Calculations on La3Mg [I4/mmm, #139] with DFT (r2SCAN) yield a net spin moment of 0.00 Bohr magnetons per atom.
Calculations on Al2BeMgN4Sr [P2/m, #10] with HSE06, of the electrons alone, at long wavelengths yield a Δn of 0.065 and a refractive index (RI) of 2.165.